Calculated properties

- Ru (P63/mmc), randomly placed Mo atoms on Ru sites, 3.1 per 100 lattice sites: PBEsol typical distance from Mo to the nearest Mo 3.72 Å, typical distance from Mo to the nearest Ru 2.63 Å, typical distance from Ru to the nearest Ru 2.62 Å
- octafluorocyclobutane adsorbed on fluorinated bixbyite Y2O3(111), with 3.1 bridging F per nm², not dissociated, surface concentration 0.52E14 cm-2: RPBE-D3//r²SCAN+rVV10 (remark: not checked against measurements) adsorption energy (negative if bound) -0.28 eV